Calculations on P substituting for O in SrPd3O4 [Pm-3n] (1 in 16) with SevenNet-l3i5 (machine-learned potential) yield a substitution energy E_sub of 2.36 eV.
With DFT-PBEsol, we obtain for rhombohedral AuCu₃(112̄0) surface [No. 166] (d_slab = 8.1 Å) a WF of 4.77 eV.
With DFT-PBE, we obtain for neutral interstitial N in hexagonal N₂NbZr [No. 187] (36-atom cell, μ_i = μ_i(pure element)) (remark: doubtful: it includes the strain energy of another functional's geometry) a formation enthalpy of 4.15 eV.
Calculations on Ga substituting for Mg in MgSiO3 [C2/m] (1 in 6) with DFT (LDA) (remark: doubtful) yield a net spin magnetisation per cell of 0.027 μ_B and a maximum site-projected spin moment of 0.009 μ_B.